{"compound": "Al2 Ga5 P5 Sb2", "space_group": "R3m", "method": "r²SCAN", "D_calc [g cm⁻³]": 4.192, "average nearest-neighbour interatomic distance [Å]": 2.398, "a-axis lattice constant [Å]": 3.997, "length of lattice vector c [Å]": 68.81, "P-site bond length averaged over the 4 nearest neighbours [Å]": 2.407}
{"compound": "Cl1 Cs1 S3", "space_group": "R3m", "method": "AM05", "remark": "doubtful", "directionally averaged hole effective mass (harmonic mean) [m₀]": 7.180}
{"compound": "Hf1 Hg2 Pd1", "space_group": "P4/mmm", "method": "r²SCAN", "atomic volume [Å³ per atom]": 19}
{"compound": "N4 Rb2 Ti1 W1", "space_group": "I-4", "system": "+2% biaxial strain in the (001) plane, other dimensions held", "method": "r²SCAN", "calculated lowest direct bandgap [eV]": 2.049}